DFT results

[GLLB-SC] GeBiSbTe4, sheet, -0.5% biaxial strain in its plane: mean electron effective mass = 0.12 electron masses
[GGA-PBEsol] KLiNb2O6 in R3: mean electron effective mass = 0.88 electron masses
[WC] AlGaO3 in No. 161, (0001) plane strained biaxially by +2.4%: mean electron effective mass = 0.32 electron masses
[r²SCAN] AlB2GaN4 in No. 6 (remark: doubtful): mean electron effective mass = 0.49 electron masses
[r²SCAN] HfO6PbSr2 in No. 87, in the Sr2HfSnO6 lattice: mean electron effective mass = 0.41 electron masses
[vdW-DF2] ordered W0.5Mo0.5O3 in No. 38, at 3 GPa: mean electron effective mass = 0.44 electron masses
[revPBE+D3(BJ)] O2SnZn in No. 99 (remark: doubtful): mean electron effective mass = 0.33 electron masses
[mBJ] ScNbO4 in Cmmm: mean electron effective mass = 0.95 electron masses
[rev-vdW-DF2] HfPtS4 in No. 10, -0.8% [001] uniaxial strain: mean electron effective mass = 0.43 electron masses
[optB88-vdW] S3Se3Sn2Zr in No. 8 (remark: doubtful: the gap is so narrow that the bands may be inverted): mean electron effective mass = 0.77 electron masses
[GGA-PBE] ordered Sc0.6In0.4N in No. 12, +1% [001] uniaxial strain (remark: doubtful: the differences between the cells may be largely numerical noise or rounding): mean electron effective mass = 0.52 electron masses
[mBJ] CaHf2O6Sr in No. 38: mean electron effective mass = 0.65 electron masses
[GLLB-SC] Hf2O6Zr in No. 139, at 4 GPa: mean electron effective mass = 1.80 electron masses
[GGA-PBEsol] ordered Mg0.25Zn0.75Te in No. 156, in the CdZn3Te4 lattice: mean electron effective mass = 0.09 electron masses
[AM05] O6SnSr2Zr in No. 83, under biaxial strain of +2% in the (001) plane, other dimensions fixed: mean electron effective mass = 0.43 electron masses
[r²SCAN] AlBP2 in No. 156, (0001) plane strained biaxially by -1%: mean electron effective mass = 0.41 electron masses
[PW91] BeCd3S2Se2 in No. 156, under biaxial strain of +1% in the (11-20) plane, other dimensions fixed: mean electron effective mass = 0.13 electron masses
[GLLB-SC] C3Si2Sn in No. 36: mean electron effective mass = 0.37 electron masses
[rVV10] Sr2HfTiO6 in Amm2 (remark: doubtful): mean electron effective mass = 2.10 electron masses
[LDA] δ-AlHO2 in No. 31: mean electron effective mass = 0.41 electron masses
[LDA] Al2Ga3InN6 in No. 146, under biaxial strain of +3% in the (0001) plane, other dimensions fixed: mean electron effective mass = 0.17 electron masses
[r²SCAN] 14H-CSi in No. 156, under biaxial strain of +1.5% in the (10-10) plane, other dimensions fixed: mean electron effective mass = 0.46 electron masses [experiment: unstrained CSi (alpha, wurtzite, P63mc): electron mass = 0.6 m_e (300 K)]
[GGA-PBEsol] pyrochlore-type In2O7Si2, at 6 GPa: mean electron effective mass = 0.29 electron masses
[GGA-PBEsol] BeHgTe4Zn2 in No. 5, (001) plane strained biaxially by +1.6%: mean electron effective mass = 0.08 electron masses
[LDA] AgCuF4Na in No. 7, sheared by +6.75% between the [010] and [001] axes (remark: doubtful): mean electron effective mass = 2.69 electron masses
[LDA] La2O7Zr2 in No. 227, -2.4% [001] uniaxial strain: mean electron effective mass = 0.86 electron masses
[PBE+U] Al2O6SrTi in No. 155, at 5 GPa: mean electron effective mass = 1.23 electron masses
[GGA-PBE] AlO4ScZn in No. 160, (0001) plane strained biaxially by -0.75%: mean electron effective mass = 0.42 electron masses
[GGA-PBEsol] Ruddlesden-Popper O4Sr2Zr in No. 139, -0.8% [001] uniaxial strain (remark: doubtful): mean electron effective mass = 0.52 electron masses
[GGA-PBE] BiO4Ta in No. 88: mean electron effective mass = 1.17 electron masses
[GGA-PBE] beta-N4Sn3 (remark: doubtful: the gap is so narrow that the bands may be inverted): mean electron effective mass = 0.10 electron masses
[r²SCAN] GaInN8Sc2Y4 in No. 8, under biaxial strain of -3.6% in the (001) plane, other dimensions fixed: mean electron effective mass = 0.31 electron masses